Computed values

When the band of the symmetric Si-H stretch of SiH3 bonded to Ge (one mode per cell) at the reacting site before the step SiH3* → SiH* + H2(g) (at two bonded surface atoms (Ge-SiH3 and Ge-H)) on H/Si(110) (H-capped everywhere but the reacting site) (supercell cross-section 1.3 nm²) is calculated with rev-vdW-DF2, the harmonic frequency is 2123 cm⁻¹.
When the band of the bend of OH bonded to Si (mixed with the rock of CH3 bonded to N; the higher in wavenumber of 2 such; 2 modes per cell) at the reacting site before the step O-H* + O-Hf(C5H5)(NMe2)2* → (O)2Hf(C5H5)(NMe2)* + HNMe2 (earlier: HfCp(NMe2)3 binds at O-H and loses NMe2 as HNMe2) on amorphous SiO₂ surface with 4.1 OH groups per nm² (supercell cross-section 1.5 nm²) is calculated with r2SCAN+rVV10 (remark: such values missed their lab check in r2SCAN+rVV10; one small patch, and a learned potential made the glass), the intensity-weighted average harmonic wavenumber is 1144 cm⁻¹.